DFT results

clean W-terminated WC(0001) surface with an adsorbed Re_6 cluster, minimum-energy surface-parallel geometry; r²SCAN+rVV10; closest Re···Re contact within the cluster: 2.45 Å; shortest adsorbate–W(surface) distance: 2.47 Å; qB(cluster): -2.12 e; total Hirshfeld spin moment of the cluster: 0.0 Bohr magnetons; adhesion energy from a single-point free-cluster reference at the supported geometry (positive if bound): 24.19 eV